Simulation summary

lanthanum stannate (space group No. 227), silicon replacing oxygen (Si(O)) (next to 2 Sn), 1 out of 28 by hybrid DFT (HSE06) -> computed width of the largest electronic gap close to EF 1.703 eV, computed highest occupied to lowest unoccupied eigenvalue gap 1.703 eV; vs expt.: undoped La2Sn2O7 (cubic, Fd-3m): optical gap 3.93 eV (hydrothermal powder, 13 nm crystallites, from absorption edge, UV-vis diffuse reflectance)
ZrAl2Si (space group No. 139), (100)-oriented surface, 7.7 Å thick film by MS-PBEl -> γ_surf 1.62 J m-2
In2GeTe (space group No. 122), (110)-oriented surface, 6.8 Å thick film by DFT (LDA) -> EA 4.39 eV
ScAl2Si (space group No. 119), (100)-oriented surface, 9.7 Å thick film by DFT-PBEsol -> density of states within about 0.2 eV of the Fermi energy 0.500 states/eV per atom